Computed values

pristine (0001) facet of β-phase Si3N4, B atom (in BF2; bonded to 2 F, and to N of the surface) of reacted BF3 (split into BF2 (on N and Si) and F (on Si)), coverage = 0.67/nm2; r2SCAN ΔSCF on r2SCAN+rVV10 geometries (remark: not checked against measurements; the surface is metastable, as it has a lower form; other products may be lower); B 1s binding-energy shift excluding final-state relaxation, relative to B coordinated to 3 F in gaseous BF3: 0.40 eV